Computed values

formula, system, method, remark, ΔBE(In 3d) relative to the In mean in the defect-free film [eV]
amorphous indium-gallium oxide (1:1 In:Ga), "In atom (with a share of the trapped electrons; neighbours O at 2.11 and 2.18 Å; nearest metal In at 2.83 Å; 1.76 Å from the defect) at an O vacancy holding one H (charge -1; as H on metal; the missing O was bonded to 2 In and 1 Ga; nearest metals In at 1.8 Å, In at 2.1 Å, Ga at 2.1 Å, In at 3.7 Å and Ga at 3.7 Å)", r2SCAN ΔSCF, "not checked against measurements; a learned potential made the glass; metals trap two of the electrons, and in HSE06 such forms are almost never as stable as charge +1; without the cell's charged background, about 0.2 eV higher per unit of positive charge", -0.31